Computed values

the gas-phase ion-pair formation e⁻ + SnH2(PH3) → SnH2⁻ + PH3⁺ + e⁻ by ωB97M-V//ωB97X-D3(BJ) (remark: not checked against measurements) => thermochemical threshold E_th(0 K) 9.27 eV
EI fragmentation SnH2(NH2) + e⁻ → [NH2]⁺ + SnH2 + 2e⁻ (gas phase) by PBE0-D3(BJ)//ωB97X-D3(BJ) (remark: not checked against measurements) => thermochemical threshold E_th(0 K) 13.20 eV